Calculated properties

With WC, we obtain for lithium calcium arsenide (LiCaAs) (space group P-6m2, #187) (remark: doubtful: the gap is so narrow that the bands may be inverted) a me* of 0.60 m0.
With r2SCAN, we obtain for InSrClBr2 (space group P21/m, #11) a me* of 0.98 m0.
With PBEsol, we obtain for delafossite CuAlO2 (space group R-3m) a theoretical smallest valence-to-conduction band gap at the same k-point of 2.491 eV.
Calculations on HfTa2TiN2 (space group Pm) with HSE06 yield a theoretical band gap of 0.00 eV.
Calculations on ytterbium silver ruthenium silicide (Yb2Ag3RuSi4) (space group C222, #21) with TPSS yield an electronic DOS in a window of about ±0.4 eV centered on the Fermi energy of 0.456 states/eV per atom.
With r2SCAN, we obtain for Sn3GeO4 (space group R3) a theoretical band gap of 2.20 eV.
With MACE-MPA-0 (machine-learned potential), we obtain for intermetallic TiAu3 (space group Pm-3m, #221) (remark: without LO-TO splitting) an ω_max(Γ) of 117 cm^-1.
Calculations on intermetallic KLi2Bi (space group R-3m, #166) with r2SCAN yield an orientationally averaged effective hole mass (harmonic average) of 0.241 m0.